Computed values

When C on O's site next to N on O's site in HfO2 (Pca21) (charge 0, at a 4-fold site of O, C1 symmetry, atom: the defect's N, with 1 C and 4 Hf as neighbours) is calculated with DFT-r2SCAN, the on-site IFC along the stiffest principal axis (rest of the lattice fixed) is 25.4 eV/Å², the on-site IFC (intermediate axis, other atoms fixed) is 22.0 eV/Å² and the on-site force constant along the softest direction (all other atoms fixed) is 7.11 eV/Å².

When the O–H complex (O_N–H_i) in h-boron nitride (at the measured lattice, charge +1, Cs symmetry, atom: the defect's H, with 1 B as neighbours) is calculated with DFT-r2SCAN, the on-site IFC along the stiffest principal axis (rest of the lattice fixed) is 9.52 eV/Å², the on-site IFC (intermediate axis, other atoms fixed) is 3.09 eV/Å², the on-site force constant along the softest direction (all other atoms fixed) is 2.33 eV/Å² and the ΔZPE (H − D, harmonic approximation) is 59 meV.